Computed values

We ran LDA on a (110)-oriented slab of Au2Al (about 9 Å thick, with Hf for the outermost Al) and found that its calculated band gap is 0.00 eV.

In experiments on BaSnO3 (Pm-3m), the band gap is 3.1 eV (perovskite). When cubic BaSnO3 in Pm-3m is calculated with PBE+D3(BJ) (remark: doubtful: the gap is so narrow that the bands may be crossed or inverted), the calculated band gap is 0.08 eV.

When a (11-20)-oriented YAlO3 surface in R-3c (5.3 Å film) is calculated with RPBE, the calculated band gap is 4.13 eV.

When Se substituting for B in CrB-type NbB in Cmcm (1 in 14) is calculated with LDA (remark: doubtful: it includes the strain energy of another functional's geometry), the substitution energy is 3.37 eV.

We ran PBE on Ta2NbSi6 in C222 and found that its density of states within about 0.2 eV of the Fermi level is 0.346 states/eV per atom, its shear modulus (Hill average) is 141.3 GPa, its Young's modulus (Hill average) is 336.9 GPa, its Poisson's ratio (Hill average) is 0.192, its longitudinal speed of sound in a polycrystal is 6.878 km/s and its transverse speed of sound in a polycrystal is 4.248 km/s.

We ran PBEsol on SiGe5 in I-4m2 and found that its formation energy is 0.02 eV per atom.

We ran PBE on a (0001)-oriented slab of Mg3Au (about 13 Å thick) and found that its density of states within about 0.2 eV of the Fermi level is 0.339 states/eV per atom.

When Sn2S3Se in P3m1 (under +1% of biaxial strain in the (0001) plane) is calculated with optB86b-vdW, the calculated widest gap near the Fermi level is 0.664 eV and the calculated gap between filled and empty levels is 0.664 eV.

We ran r2SCAN on V_N (q = 0) in TaW2N3 in R32 (24-atom cell) and found that its mean outward shift of the defect site's first shell of neighbours is -0.023 Å and its largest shift of a host atom is 0.071 Å.

When MgHgSeTe in R3m is calculated with SevenNet-0 (machine-learned potential), the elastic constant C44 is 10.20 GPa, the Poisson's ratio (Hill average) is 0.370, the longitudinal speed of sound in a polycrystal is 3.057 km/s, the transverse speed of sound in a polycrystal is 1.390 km/s and the elastic Debye temperature is 146.6 K.

We ran r²SCAN+D3(BJ) on a two-dimensional (2D) nanosheet of rhombohedral Bi2Se3 in R-3m (2 layers) and found that its ionization energy is 5.87 eV.

When a two-dimensional (2D) nanosheet of W3Se4S2 is calculated with optB88-vdW (remark: doubtful: the cell and its end members may not have kept one structure), the energy of mixing from WS2 and WSe2 as such sheets is -2.598 meV/atom.